DFT results

1. Sc<sub>3</sub>As<sub>2</sub>Se (space group Immm): r²SCAN surface energy for the energetically favored orientation and termination 0.67 J m-2, work function Φ for the most stable facet and termination 3.40 eV
2. Sr<sub>3</sub>BiO (strontium bismuth oxide) (space group Pm-3m): r²SCAN+rVV10 surface energy for the energetically favored orientation and termination 0.37 J m-2, work function Φ for the most stable facet and termination 2.89 eV